Simulation summary

- hydrogen-passivated Si(100)-2×1 surface with one H bonded to each dimer Si atom, reaction Si-H* + Zr(NMe2)4 → Si-NMe2* + ZrH(NMe2)3 (ligand's swap with surface hydrogen), computational cell spanning 1.18 nm^2: HSE06-D3(BJ)//r2SCAN+rVV10 (remark: not checked against measurements) reactant adsorption energy (negative if bound) -0.82 eV, net energy change from isolated reactants to isolated products 0.36 eV, relative energy of the adsorbed product state before desorption (separated reactants = 0) -0.80 eV, desorption energy of the gas-phase product 1.17 eV
- SnO2 (rutile, P4₂/mnm, clean (110) surface), ligand transfer O* + Hacnac → O-H* + acnac* (acnac = 4-iminopent-2-en-2-olate), which hands acnac to a top Sn atom (originally bonded to 5 O), in-plane supercell area: 1.29 nm2: RPBE//r2SCAN+rVV10 (remark: not checked against measurements; sensitive to the slab's thickness) adsorption energy before reaction (negative if bound) -0.64 eV, ΔE_rxn (separated reactants → product) -0.81 eV
- silanol-terminated SiO2(101) in the α-cristobalite structure, αOH = 4.9 OH/nm² (single silanols only), reaction CoCp(CO)2 → Co(C5H5)(CO)* + CO (neutral ligand's displacement), 1.63 nm² simulation cell: RPBE//r2SCAN+rVV10 (remark: not checked against measurements) adsorption energy before reaction (negative if bound) 0.04 eV, E(separated products) − E(separated reactants) 2.21 eV, best-site reaction energy including product desorption, from separated reactants to separated products (best of the sites found) 2.16 eV, energy change from separated reactants to products still adsorbed on the surface 2.17 eV, desorption energy of the gaseous product 0.04 eV
- hydroxylated α-Al2O3(0001) with 15.3 bridging OH/nm², reaction O-H* + Fe(iPr-amd)2 → O-Fe(iPr-amd)* + HiPr-amd (first ligand exchange; iPr-amd = N,N'-diisopropylacetamidinato), 1.37 nm² simulation cell: RPBE//r2SCAN+rVV10 (remark: not checked against measurements) adsorption energy before reaction (negative if bound) 2.11 eV, E(separated products) − E(separated reactants) 0.68 eV, best-site reaction energy including product desorption, from separated reactants to separated products (best of the sites found) 0.59 eV, energy change from separated reactants to products still adsorbed on the surface 2.09 eV, desorption energy of the gaseous product -1.42 eV
- (110) facet of CuCl, ligand transfer Cl* + Sn(acac)2 → acac* + SnCl(acac), which hands acac to a top Cu atom (originally bonded to 3 Cl), in-plane supercell area: 1.60 nm2: r2SCAN+rVV10 (remark: not checked against measurements; the whole slab distorted, so it may not be the real surface) adsorption energy before reaction (negative if bound) -1.40 eV, reaction energy with products still adsorbed, relative to the separated reactants -0.60 eV, net reaction energy including product desorption, relative to the separated reactants, for the lowest-energy surface form found 0.16 eV
- AlN(10-10), with one OH on each top Al and one H on each top N, etch step *Al + *NH2 + HCl(g) → *Al-Cl + NH3(g) (HCl turning NH2 into NH3; once the site has reacted with 1 HCl), 0.93 nm² cell: HSE06-D3(BJ)//r2SCAN+rVV10 (remark: not checked against measurements; the surface is metastable, as it has a lower form) reactant adsorption energy (negative if bound) -0.49 eV
- amorphous Si2N2O with 1.7 × 10¹⁴ NH2/cm², 3.4 × 10¹⁴ OH/cm² and 3.4 × 10¹⁴ NH/cm², etch step (*NH)2(*O)SiF + HF(g) → (*NH)2SiF2 + *OH (HF breaking the Si-O back bond), Si site with initial bond lengths Si–F 1.59 Å, Si–O 1.64 Å, Si–N 1.69 and 1.71 Å, 1.64 Å bond cleaved, 1.18 nm² cell: rev-vdW-DF2//r2SCAN+rVV10 (remark: not checked against measurements; one patch of a glass that a learned potential made; one site of one small amorphous model; the surface is metastable, as it has a lower form) reactant adsorption energy (negative if bound) -0.93 eV
- aminated monoclinic HfO2(001), with 3.8 bridging NH2 and 3.8 bridging OH per nm², reaction N-H* + SiH3(NiPr2) → N-SiH3* + HNiPr2 (first ligand exchange), computational cell spanning 1.06 nm^2: r2SCAN+rVV10 (remark: not checked against measurements) reactant adsorption energy (negative if bound) -0.75 eV, net energy change from isolated reactants to isolated products 0.67 eV, final-state energy with the by-product desorbed, referenced to the isolated reactants (best site found) -0.28 eV, relative energy of the adsorbed product state before desorption (separated reactants = 0) -0.30 eV, desorption energy of the gas-phase product 0.96 eV
- clean InN(11-20), reaction GeH4(g) → GeH3* + H* (dissociative adsorption; GeH3 goes to the N atom and H to the In atom) at two bonded surface atoms (bare In and bare N), 1.40 nm² cell: rev-vdW-DF2//r2SCAN+rVV10 (remark: not checked against measurements) adsorption energy before reaction (negative if bound) -0.39 eV, reaction energy ΔE, separated reactants → product -1.32 eV
- hydroxylated anatase TiO2(001) with 4.7 terminal OH/nm², reaction O-H* + TiI4 → O-TiI3* + HI (first ligand exchange), 1.28 nm² simulation cell: HSE06-D3(BJ)//r2SCAN+rVV10 (remark: not checked against measurements; other bonds change too) adsorption energy before reaction (negative if bound) -1.58 eV
- β-Si3N4(0001) (NH2: 6.0/nm², NH: 6.0/nm²), reaction N-SiH(NH2)(NMe2)* + NH3 → N-SiH(NH2)2* + HNMe2 (co-reactant's ligand exchange; following N-H* + SiH(NMe2)3 → N-SiH(NMe2)2* + HNMe2 and then N-SiH(NMe2)2* + NH3 → N-SiH(NH2)(NMe2)* + HNMe2; the grafted Si is bonded to one NH of the surface), computational cell spanning 1.50 nm^2: HSE06-D3(BJ)//r2SCAN+rVV10 (remark: not checked against measurements) reactant adsorption energy (negative if bound) -0.35 eV, net energy change from isolated reactants to isolated products 0.16 eV, final-state energy with the by-product desorbed, referenced to the isolated reactants (best site found) 0.10 eV, relative energy of the adsorbed product state before desorption (separated reactants = 0) -0.23 eV, desorption energy of the gas-phase product 0.39 eV
- dimer-reconstructed Ge(100)-(2×1) surface with each dimer atom capped by one Cl, etch step (*Ge)2(*GeCl)GeCl + Cl2(g) → (*Ge)(*GeCl)GeCl2 + *GeCl (Cl2 breaking the Ge-Ge back bond), in-plane supercell area: 1.28 nm2: r2SCAN+rVV10 (remark: not checked against measurements) adsorption energy before reaction (negative if bound) -0.19 eV, ΔE_rxn (separated reactants → product) -1.59 eV